Computed values

1. Zr2S2SeTe, nanosheet: PBE lattice constant a 3.781 Å, lattice constant b 6.558 Å, height between the outermost atoms 3.295 Å
2. LiB2C4(010) slab (space group No. 38), thickness t = 7.9 Å: PBEsol+D3 work function 5.75 eV